DFT results

Within r2SCAN, LaAuAs [P63/mmc] (on the lattice of LaPdAs) (remark: without LO-TO splitting) is found to have a highest zone-center phonon of 198 cm⁻¹.

Within PET-OMat-S (machine-learned potential), the indium gallium aluminum phosphide InGa₅AlP₇ [R3m, #160] is found to have a lowest optical phonon at the zone centre (negative if imaginary) of 40.17 cm⁻¹, a mean lattice thermal conductivity at 300 K of 31.79 W/(m K), a lattice thermal conductivity across the c axis at 300 K of 37.59 W/(m K), a lattice thermal conductivity along the c axis at 300 K of 20.19 W/(m K) and a mean lattice thermal conductivity at 300 K with a single isotope of each element of 32.93 W/(m K).